PBEsol+D3(BJ) run on tetragonal KBrF₄ (potassium tetrafluorobromate) [I4/mcm], sodium on the potassium site (NaK), 1 in every 4 substituted finished: substitution energy = 0.51 eV
hybrid DFT (HSE06) run on rhombohedral ordered Ga₀.₄Al₀.₆ [R3̄m], tin on the aluminum site (SnAl) (next to 6 Al and 6 Ga), 1 in every 21 substituted finished: density of states within about 0.4 eV of the Fermi level = 0.334 states/eV per atom
DFT (r2SCAN) run on tetragonal AlAs₄GaIn₂ [P4̄2m] finished: volume = 25.5 Å³/atom
rev-vdW-DF2 run on hexagonal AsBiZr₂ [P6₃/mmc], magnesium on the bismuth site (MgBi), 1 in every 8 substituted finished: density of states within about 0.4 eV of the Fermi level = 0.460 states/eV per atom